DFT results

Crystal; Space group; Theory; Formation energy [eV per atom]
thallium carbodiimide (Tl2CN2); P-1, no. 2; r2SCAN+rVV10; 0.06
Ag18MnN6Se5O18; P1, no. 1; r2SCAN meta-GGA; -0.14
K4SCl2; I41/amd; r2SCAN+rVV10; -1.81
Al7AsTe16O44; P1, no. 1; r2SCANh; -1.62
copper zinc silicon sulfide (Cu2ZnSiS4); Pc, no. 7; r2SCAN+rVV10; -0.69
TiTa2Se4; C2/m, no. 12; GGA-PBEsol; -0.92
TiTa5C6; C2/m; r2SCAN meta-GGA; -0.77
ordered Mg0.5Zn4.5Cu; I41/amd, no. 141; r2SCAN meta-GGA; -0.05
Ca2HgSe3; C2/c; r2SCAN+rVV10; -1.55
Ni3GaSn2; P6/mmm, no. 191; r2SCAN meta-GGA; -0.23
Ca4TiSn3Si4O20; P-1, no. 2; r2SCAN+rVV10; -2.95
ZnIn2SnP4; I-42m, no. 121; HSEsol; -0.28
MnAl2; P4/mmm, no. 123; r2SCAN meta-GGA; -0.15
Sr4PI5; C2/m; r2SCAN+rVV10; -1.84
dihafnium sulfide (Hf2S); C2/m, no. 12; r2SCAN meta-GGA; -0.96
CoOs; Pmma, no. 51; r2SCAN meta-GGA; 0.19
HfCoCu; Cmcm; r2SCAN meta-GGA; -0.19
CaPb2O3; Pnma, no. 62; r2SCAN meta-GGA; -1.84
La17Sn6MoO36; P1, no. 1; r2SCAN meta-GGA; -3.03
CoPd7Si8; P-1, no. 2; r2SCAN meta-GGA; -0.49
MgHgZn2Se4; I-4; r2SCAN meta-GGA; -0.85
Hf3Pd2PtGa3; P-6, no. 174; r2SCAN meta-GGA; -0.86
IrIn; C2/m; r2SCAN meta-GGA; -0.13
Th5Al6; Cmmm, no. 65; r2SCAN meta-GGA; -0.40